Computed values

NiVO4 in P2/c, #13 (-2.25% uniaxial strain along [010]) was studied in DFT-HSE06, where its largest spin moment on one atom equals 0.914 μB.

Within DFT-r2SCAN, Sc2Ti6N in Fm-3m, #225 (+3% uniaxial strain along [001]) is found to have a theoretical band gap of 0.00 eV.

Within TM, IrRh6Zn in P4/mmm, #123 is found to have a theoretical band gap of 0.00 eV.

Within DFT-r2SCAN, Mg3S2Se in P63mc, #186 (at 2 GPa) is found to have a median energy of the optical transitions of 7.505 eV.

C3H7PO2 in P-1, #2 was studied in HSE06+D3, where its longest distance from H to its first shell of neighbours equals 1.410 Å.

CoNiAl3 in Imm2 (-1% biaxial strain in the (100) plane) was studied in DFT-PBEsol, where its density of states within about 0.2 eV of the Fermi level equals 0.589 states/eV per atom, its energy relative to the unstrained cell equals 2.222 meV/atom and its mean in-plane stress, positive in tension equals -2.686 GPa.

Within SevenNet-0 (machine-learned potential), FeSn2 in Fddd, #70 is found to have a formation energy of -0.03 eV per atom.

CHN5O3 in Cc, #9 (-0.8% uniaxial strain along [001]) was studied in DD-r2SCANH, where its theoretical band gap equals 7.04 eV.